First-principles data

## bare Pd(111), Al atom (in C2H6Al; bonded to 2 C, and to 3 Pd of the surface) of the adsorbed product of the step AlMe3 → AlMe2* + Me*, coverage 0.95 per nm²
RPBE ΔSCF on r2SCAN+rVV10 geometries results
remark: its lab check passed, but had no case like this; its calibration, in a metal, may not carry over; the product may have lower forms
EB(Al 2p3/2) (EF = 0, calibrated to one experimental line): 72.63 eV